Calculated properties

an optimally tuned hybrid with spin-orbit coupling run on ZnAl2Te4 [I-4] finished: calculated band gap = 2.65 eV
r²SCAN run on Pt8In2As [#123] finished: calculated band gap = 0.00 eV